DFT results

formula; system; theory; remark; IR intensity per cell with the field normal to the surface [km/mol]
α-cristobalite SiO₂(101) with a single-silanol density of 4.9 nm⁻²; "band of the O-H stretch of weakly hydrogen-bonded OH bonded to Si (the higher in wavenumber of 2 such; one mode per cell) at the reacting site before the step O-HfI3* + H → O-HfI2* + HI (earlier: HfI4 binds at O-H and loses I as HI), slab model with a cell area of 1.6 nm²"; r2SCAN+rVV10; not checked against measurements; 130
clean (2 × 1) Si(001) surface; band of the symmetric C-H stretch of CH3 bonded to Si (one mode per cell) at the reacting site after the step SiH3CH3(g) → SiH2CH3* + H* (at neighbouring atoms of two dimers in one row (bare Ge and bare Ge)), slab model with a cell area of 2.4 nm²; r2SCAN+rVV10; "not checked against measurements; the product may have lower forms"; 0.2
NH₂/NH-terminated amorphous Si₃N₄ (4.3 NH₂/nm², 4.3 NH/nm²); band of the antisymmetric N-H stretch of hydrogen-bonded NH2 bonded to Si (one mode per cell) at the reacting site after the step N-H* + SiMe3(NMe2) → N-SiMe3* + HNMe2, slab model with a cell area of 1.2 nm²; DFT-PBEsol; "not checked against measurements; one small patch, and a learned potential made the glass; the product may have lower forms"; 2.1
hydroxyl-terminated monoclinic HfO₂(1̄11) with 2.3 terminal and 2.3 bridged OH per nm²; band of the antisymmetric Hf-O stretch of O bonded to three Hf and Ru (one mode per cell) at the reacting site after the step O-H* + Ru(EtCp)(dmpd) → O-Ru(EtCp)* + Hdmpd (dmpd = 2,4-dimethylpentadienyl), slab model with a cell area of 1.3 nm²; DFT-PBEsol; "not checked against measurements; the product may have lower forms; less sure, as it couples to atoms that were held"; 1.0
clean Mo(110); "band of the in-plane vibration of H bonded to three Mo (the lower in wavenumber of 2 such; one mode per cell) at the reacting site after the step aniline → NHPh* + H* (aniline dissociates at a bond to H), slab model with a cell area of 1.1 nm²"; rev-vdW-DF2; "not checked against measurements; the product may have lower forms"; 2.5